Simulation summary

ZnAs (Pbca) by r2SCAN → net magnetization 0.00 μB per atom
Fe15Pt40Bi (P1) by r2SCAN → calculated energy band gap 0.00 eV
LaSnO (#129) by r2SCAN → net magnetization 0.00 μB per atom
Mo$_8$BrF$_{47}$(101) surface (#107) by r2SCAN+rVV10 → surface energy σ 0.01 J m-2
Ca$_2$Cd$_2$P$_3$ (#12) by r2SCAN → net magnetization 0.00 μB per atom
Zn$_3$O(SO$_4$)$_2$ (#11) by r2SCAN → ion-clamped dielectric constant (r²SCAN) 2.81
Gd4Bi3 (I-43d), (411) surface by r2SCAN+rVV10 → surface energy σ 1.03 J m-2
MnGa$_2$ (#2) by r2SCAN → volume per atom 15.2 Å^3/atom
Co2NbGa (Fm-3m), (211) surface by r2SCAN+rVV10 → surface energy σ 3.04 J m-2
Sc3As2Se (Immm), (105) surface by PBEsol → surface energy σ 0.89 J m-2
Ga$_3$Ir(NO$_2$)$_4$(NO$_3$)$_{16}$ (#1) by r2SCAN (remark: the magnetic order is undecided) → net magnetization 0.03 μB per atom
BaPdAs$_2$(150) surface (#63) by r2SCAN → workfunction 3.59 eV